Simulation summary

At the DFT-r2SCAN level, AgBa$_{2}$CuF$_{12}$ in C2/m shows a mean density of states in a window of roughly ±0.4 eV centred on E$_{F}$ of 0.508 states/eV per atom and a ΔE$_{mix}$ vs. C2/m BaAgF$_{6}$ and C2/m BaCuF$_{6}$ of 16.42 meV atom⁻¹.